Computed values

Calculations on a GeSi3C3Sn(11-20) slab (P3m1, #156) (8.3 Å film) with r2SCAN+SOC (remark: doubtful: it includes the strain energy of another functional's geometry) yield a surface energy of 0.88 J/m2.
With GGA-PBEsol, we obtain for the (100) facet of hafnium silicon selenide (HfSiSe) (P4/nmm, #129) (9.0 Å film) a surface energy of 1.78 J/m2.